DFT results

r²SCAN+rVV10 predicts that tetrakis(tert-butoxo)hafnium adsorbed on a full inhibitor layer of butylphosphonic acid (bound by BuPO3H2 → PC4H10O3* + ½ H2; 5.7 per nm²), less one molecule per cell, on clean Ru(0001) (1.57 nm² cell) (remark: the reference layer relaxed to a lower form) has a nearest molecule-to-inhibitor H-H distance of 2.20 Å, a height of the precursor Hf atom above the topmost heavy atom of the undisturbed layer of 2.8 Å and a Q_Bader(adsorbate) of 0.02 e.